Calculated properties

Formula, Symmetry, Case, Functional, Remark, Result
BaBiHgNa, F-43m, "Na(Hg) (q = 0), 32 atoms/cell", r²SCAN, -, theoretical energy of the lowest unoccupied state relative to the highest occupied state 0.000 eV
AgHg2InS4, Cm, -, r²SCAN, -, theoretical energy of the lowest unoccupied state relative to the highest occupied state 0.062 eV
Ca₂HgI₄, R-3m, "Ca(I) (q = 0) (site 1 of 2), 28 atoms/cell", DSH, -, theoretical energy of the lowest unoccupied state relative to the highest occupied state 0.000 eV; maximum site-projected spin moment 0.048 μ_B
C₂Se₂Ti₃Zr, P3m1, "vanadium substitutional on Ti (site 3 of 3), with 16.7% vanadium", GGA-PBEsol, -, theoretical energy of the lowest unoccupied state relative to the highest occupied state 0.000 eV
AlGa₃Mg₂O₈, C2/m, "Va(Mg) (q = 0), 28 atoms/cell", DD-RSH-CAM, -, theoretical energy of the lowest unoccupied state relative to the highest occupied state 2.926 eV; total spin moment m_s of the cell 2 μ_B; maximum site-projected spin moment 0.771 μ_B
GaMo₃Se₃, P6₃/m, "Zn(Ga), site fraction 1/4", GGA-PBEsol, -, theoretical energy of the lowest unoccupied state relative to the highest occupied state 0.000 eV
Ca₃CoO₆Sc, R-3c, "Mg(Co), site fraction 1/4", r²SCAN, -, theoretical energy of the lowest unoccupied state relative to the highest occupied state 0.000 eV
In2SbBi, P-4m2, -, r²SCAN, -, theoretical energy of the lowest unoccupied state relative to the highest occupied state 0.000 eV
Ga6NP3As2, P1, -, WC, -, theoretical energy of the lowest unoccupied state relative to the highest occupied state 0.000 eV
SnGe2Si9, Cm, "Ga substituting for Sn, 1 in 4", GGA-PBEsol, doubtful: it relaxed to a cell whose proportions differ from the given one's by over 8%, theoretical energy of the lowest unoccupied state relative to the highest occupied state 0.000 eV
Ga6AlAs6Sb, R3m, "neutral Sb interstitial, 42-atom cell", OFR2, -, theoretical energy of the lowest unoccupied state relative to the highest occupied state 0.000 eV
SnTe₅Tl₂, Fmmm, -, LDA, -, theoretical energy of the lowest unoccupied state relative to the highest occupied state 0.054 eV
CrF₆Ni, R-3, -, N12-SX, -, theoretical energy of the lowest unoccupied state relative to the highest occupied state 2.555 eV; maximum site-projected spin moment 1.776 μ_B
stannite Cu₂GeTe₄Zn, -, "P(Ge), site fraction 1/4", GGA-PBEsol, -, theoretical energy of the lowest unoccupied state relative to the highest occupied state 0.000 eV
Al₂Ga₄P₃Sb₃, Pm, "Zn(Ga) (next to 1 P and 3 Sb), site fraction 1/8", r²SCAN, -, theoretical energy of the lowest unoccupied state relative to the highest occupied state 0.000 eV
Ga7P3As3Sb, Cm, "neutral P vacancy (site 2 of 3), 42-atom cell", r²SCAN+D3(BJ)-ATM, -, theoretical energy of the lowest unoccupied state relative to the highest occupied state 0.000 eV